{"compound": "4H-CSi", "system": "P at the Si position complexed with Mg at the Si position (P_Si–Mg_Si), 4H polytype, charge 0, spin 1/2, on the quasi-cubic site of Si and the quasi-cubic site of Si, about C1 symmetry, nucleus: Si with 4 C at 1.85 to 1.91 Å, 1.85 Å from the atom with the most spin", "method": "DFT-HSE06", "remark": "the isotropic part lacks core polarization", "eigenvalue of A(²⁹Si) closest to zero [MHz]": 29.5, "²⁹Si A-tensor principal component of second-largest magnitude [MHz]": 30.4, "silicon-29 hyperfine interaction along the principal axis of strongest coupling [MHz]": 32.0}